Computed values

We ran the study of doping limits (r²SCAN, against HSE06's band edges) on CuAl2PS2 in I-4m2, tetragonal and found that its p-type doping limit above the VBM is 0.44 eV, its n-type Fermi-level pinning position below the conduction band edge is 0.67 eV and its min(n-type doping limit below CBM, p-type doping limit above VBM) is 0.44 eV. We ran the study of doping limits (r²SCAN+rVV10, against HSE06's band edges) on FrDySe2 in R-3m, rhombohedral and found that its p-type doping limit above the VBM is -0.48 eV, its n-type Fermi-level pinning position below the conduction band edge is -0.91 eV and its larger of the doping-limit offsets EC − E_lim(n) and E_lim(p) − EV is -0.48 eV. We ran the study of doping limits (r²SCAN+rVV10, against HSE06's band edges) on zinc antimony nitride (Zn2SbN3) in Imm2, orthorhombic and found that its p-type doping limit above the VBM is 0.56 eV and its n-type Fermi-level pinning position below the conduction band edge is -1.11 eV. We ran the study of doping limits (r²SCAN+rVV10, against HSE06's band edges) on tetragonal silver iodide in P4/nmm, tetragonal and found that its p-type doping limit above the VBM is -0.12 eV and its n-type Fermi-level pinning position below the conduction band edge is 1.06 eV.